{"compound": "zirconium trialuminide", "space_group": "Pm3̄m", "system": "random distribution of zirconium vacancies, 23% of Zr sites, equivalent to 5.8 per 100 total lattice sites", "method": "PBEsol", "minimum interatomic distance r_min for Zr-Zr pairs [angstrom]": 3.96, "smallest separation between any zirconium atom and its nearest aluminum neighbour [angstrom]": 2.80, "minimum interatomic distance r_min for Al-Al pairs [angstrom]": 2.69}